First-principles data

compound; system; theory; remark; result
CH3C(O)2CHC(CH3)O adsorbed on Ir(100); -; optB88-vdW//rev-vdW-DF2; the same calculation in rev-vdW-DF2 missed its lab check; energy of formation from CH4(g), H2O(g) and H2(g) 4.10 eV
N(CH3)2-precovered (3.9 nm⁻²), Si-terminated NbSi2(10-12) with adsorbed SiH2Cl; periodic surface cell of 1.53 square nanometres; RPBE//rev-vdW-DF2; the same calculation in rev-vdW-DF2 missed its lab check on clean surfaces; "energy of formation from SiH4(g), HCl(g) and H2(g) -0.29 eV; ΔE_ads relative to the clean surface (positive = weaker adsorption) 0.74 eV"
HCOO adsorbed on the Rh(100) surface; -; RPBE//rev-vdW-DF2; the same calculation in rev-vdW-DF2 missed its lab check; energy of formation from H2O(g), CH4(g) and H2(g) 1.84 eV
interstitial O near the interface of amorphous Al2O3 on amorphous SiO2; 3.4 Å into the amorphous Al2O3 from interface 1, bonded to 1 O + 1 Si at charge +1, bonded to 2 Si at charge -2, Fermi level at the VBM of amorphous Al2O3, against O2 molecules; HSE06; "one site in one model; the defect moves or rebonds away from this site; not checked against measurements"; E^f (q = 0) 1.07 eV
interstitial H near the Si(001)/Al2O3 interface; 0.8 Å into the Si from interface 1, the upper (001) face of Si against Al2O3, bonded to 1 O at charge +1, bonded to 1 Si at charge -1, Fermi level at the VBM of Si, against H2 molecules; HSE06; "one site in one model; not checked against measurements"; E^f (q = 0) 1.43 eV
adsorbed CCCC(C)O on θ-CuAl2(101) with mixed Al/Cu termination; -; r2SCAN+rVV10//rev-vdW-DF2; the same calculation in rev-vdW-DF2 missed its lab check; energy of formation from CH4(g), H2O(g) and H2(g) 9.83 eV
SiHC(CH3)(NCH3)2 adsorbed on the (010) surface of NiSi with mixed Ni/Si termination (lattice parameters b < a < c); -; rev-vdW-DF2; this method missed its lab check; formation energy referenced to gas-phase CH4, NH3, SiH4 and H2 2.34 eV
an N vacancy near the interface of Si3N4 on Si(111); 1.2 Å into the amorphous Si3N4 from interface 1, at a site bonded to 3 Si, Fermi level at the VBM of Si, against N2 molecules; r2SCAN; "one site in one model; not checked against measurements"; "E^f (q = 0) 4.14 eV; E^f (q = -1) 4.06 eV"